{"formula": "Ba2TiNbO6", "sg": "Cmmm, No. 65", "case": "fluorine replacing oxygen (next to 2 Ti), site fraction 1/18", "xc": "DFT (PBEsol)", "density of states N(E) averaged over approximately EF ± 0.4 eV [states/eV per atom]": 0.246}
{"formula": "YSc2In2N5 (010)", "sg": "Imm2, No. 44", "case": "4.6 Å slab", "xc": "DFT (LDA)", "surface energy per unit area [J/m^2]": 1.10}